Simulation summary

formula & system & theory & remark & result \\
\hline
amorphous indium-gallium oxide (1:2 In:Ga) & O atom (bonded to 1 In and 2 Ga; 3.75 Å from the defect) at interstitial H (charge -1; as H on metal; nearest metals Ga at 1.7 Å, Ga at 1.9 Å, In at 3.3 Å, Ga at 3.4 Å and Ga at 3.4 Å) & LAK on r2SCAN geometries & such values missed their lab check; a learned potential made the glass; usually not the lowest form at this charge & nuclear quadrupole coupling constant C_Q of ¹⁷O 4.44 MHz \\
rearranged form of bare monoclinic HfO2(001), then modified (added HCl: 8.5 per nm²) & recoil ejection of HCl from the surface, kick along the outward normal to the group HCl as a whole, which has no covalent bonds to the surface and whose Cl is outermost, 1.06 nm² cell at 0 K & RPBE on r2SCAN geometries & not checked against measurements & energy required to fully detach neutral HCl without re-optimisation of either fragment -0.01 eV \\